{"formula": "ordered Cd0.5Zn0.5S(11-20)", "sg": "P3m1", "case": "7.9 Å thick film", "xc": "PET-MAD-S 1.6 (machine-learned potential)", "γ_surf [J m⁻²]": 0.38}
{"formula": "Rb4PCl(100)", "sg": "Pmn2_1", "case": "10.7 Å thick film", "xc": "DFT (PBE)", "remark": "doubtful: it includes the strain energy of another functional's geometry", "γ_surf [J m⁻²]": 0.24}
{"formula": "AuCuIn(001)", "sg": "Cmcm", "case": "11.3 Å thick film", "xc": "LDA (VWN)", "remark": "doubtful: it includes the strain energy of another functional's geometry", "γ_surf [J m⁻²]": 1.22}
{"formula": "LiC(100)", "sg": "Immm", "case": "9.1 Å thick film", "xc": "DFT (r2SCAN)", "γ_surf [J m⁻²]": 0.58}